crystal  space group  system  theory  atomic volume [A^3/atom]
Co3AuSn2  P-3m1  no spin  DFT-PBEsol  14.2